Formula, Case, Method, Remark, E_ad (negative values indicate attraction to the surface) [eV]
NbCl5 adsorbed on the clean C54 TiSi2(001) surface, "coverage 0.64 per nm², intact", rev-vdW-DF2, "not checked against measurements; the thin slab distorts; the surface is metastable, as it has a lower form", -5.50
"CO adsorption on OH- and H-covered Si(100)-2×1, one OH and one H per dimer, all OH on the same side of the row", "coverage 0.85 per nm², intact", HSE06-D3//r2SCAN+rVV10, "not checked against measurements; at best metastable, as a reacted form is lower in r2SCAN+rVV10", -0.24
H2O adsorbed at the a-SiO2 surface with an F density of 4.1 per nm², "coverage 0.69 per nm², intact", RPBE-D3//r2SCAN+rVV10, "not checked against measurements; one small patch, and a learned potential made the glass; the surface is metastable, as it has a lower form", -0.30
SiMeCl3 adsorbed on amorphous HfO2 with 6.7 OH per nm², "coverage 0.84 per nm², intact", ωB97M-V//r2SCAN+rVV10, "not checked against measurements; one small patch, and a learned potential made the glass; at best metastable, as a reacted form is lower in r2SCAN+rVV10; a bond of the surface opens", -1.20